Simulation summary

Crystal, Space group, Functional, Result
In₂Zn₂Se₅, R3m, r2SCAN+rVV10, single-crystal elastic constant C11 90.4 GPa; single-crystal elastic constant C12 40.3 GPa; single-crystal elastic constant C13 30.5 GPa; single-crystal elastic constant C33 85.9 GPa; single-crystal elastic constant C44 12.9 GPa; single-crystal elastic constant C14 0.4 GPa
Sr6AgIn5, Cmmm, r2SCAN, "unscreened Drude ħω_p 4.11 eV; minimum principal-axis bare plasma energy ħω_p,min 3.99 eV; lowest plasmon energy ħω_pl 9.99 eV; −Re(ε)/Im(ε) at a wavelength of 633 nm 0.56; solar absorptance αs (opaque) 35 %; T_vis of a 10 nm film 37 %"
Co₈ZrSc₃, R3m, r2SCAN, site-projected magnetic moment of Zr -0.44 μ_B
TeSe3O9, Cc, r2SCAN, electron density-of-states effective mass 3.0 m_0; effective conduction band density of states (300 K) 1.3e+20 cm⁻³; ΔE to next CB 0.17 eV; effective mass of a hole (m*h) 18 m_0; hole DOS effective mass 13 m_0; effective DOS Nv (T = 300 K) 1.1e+21 cm⁻³
FeBaP₂O₇, P2₁/c, r2SCAN+U, bulk modulus divided by modulus of rigidity 1.84; longitudinal speed of sound 5.28 km/s; vt 2.96 km/s; average acoustic velocity 3.30 km/s; Debye temperature 410 K; minimum phonon thermal conductivity 1.1 W m-1 K-1
CdSrRbCl₅, C2/c, r2SCAN+rVV10 shifted to the HSE06 gap, direct-transition absorption onset at α = 1 × 10⁴ cm⁻¹ 5.58 eV; calculated energy difference ΔE (absorption onset minus band gap) 0.06 eV; direct-transition absorption onset at α = 10 × 10⁴ cm⁻¹ 6.16 eV; absorption coefficient at 589 nm from direct transitions 0.00 per μm; photovoltaic efficiency limit of a 0.5 μm film from direct optical transitions 0.0 %
SnCuBiSe₃, P2₁/m, r2SCAN shifted to the HSE06 gap + SOC, calculated energy difference ΔE (absorption onset minus band gap) 0.15 eV; direct-transition absorption onset at α = 10 × 10⁴ cm⁻¹ 1.05 eV; absorption coefficient at 589 nm from direct transitions 67 per μm; photovoltaic efficiency limit of a 0.5 μm film from direct optical transitions 20.2 %
AlCo₂Ti₃, P4/mmm, r2SCAN, "color coordinate L* 77; CIELAB a* (+ red, − green) 0.00; yellowness (b*) -1; CIELAB chroma C* 1"
AgCuSrSi₂, I4̄m2, r2SCAN, principal component of the electric field gradient at the strontium site 1.60 ×10²¹ V/m²; Sr-site field-gradient asymmetry parameter 0.00; absolute value of eQV_zz/h at the strontium nucleus 11.8 MHz; highest pure quadrupole resonance frequency of strontium 1.97 MHz; principal component of the electric field gradient at the copper site -0.37 ×10²¹ V/m²; Cu-site field-gradient asymmetry parameter 0.00
Co₅Si, Cmmm, r2SCAN, ΔEf -0.1 eV per atom
NaCm(SeO₄)₂, P1̄, r2SCAN, 2p orbital population per O atom (occupied states) 4.8; occupied O 2p band center relative to the valence band maximum -2.50 eV
NpSr₂O₅, C2/c, r2SCAN+U, average volume per atom 16 Å3/atom